Calculated properties

BiCl3 (space group P-31c, No. 163) was studied in r²SCAN+D4, where its D_calc equals 4.51 g/cc and its ΔE vs. competing phases equals 8 meV/atom. As measured, BiCl3 (Pna21) has a density of 4.75 g/cm³ (given as specific gravity).